According to r²SCAN+rVV10, orthorhombic Cd4MnSe2Te3 [Imm2, no. 44] (remark: not the ground state) has a hole effective mass m_h* harmonically averaged over directions of 0.229 m₀ and a maximum atom-resolved spin moment of 4.535 μ_B.